Computed values

When Nb2TaP3 (Fdd2, no. 43) is calculated with r2SCAN meta-GGA, the energy of formation is -1.08 eV per atom.
We ran DFT (PBEsol) on ordered Ta0.5Nb0.5Co2 (R-3m, no. 166) (spins ferromagnetic) and found that its energy of formation is -0.23 eV per atom.